DFT results

With r2SCAN, we obtain for Pb segregant at the coincidence interface between Cu(111) and β-Si$_{3}$N$_{4}$(0001) (area per solute 0.50 nm², supercell with 9:1 surface cells, rotation angle 0°, in-plane strains in Si$_{3}$N$_{4}$ of -0.3% and -0.3%) (remark: not checked against measurements; an idealized interface, with no sites tried inside the Si3N4) a segregation energy at the most stable site, relative to a substitutional site in bulk Cu (negative = favorable segregation) of -0.82 eV.